Task: estimate the PET-OMat-S (machine-learned potential) result for Co5Al4Pb intermetallic in #123.
Answer: lowest optical phonon at the zone centre (negative if imaginary) 44.00 cm⁻¹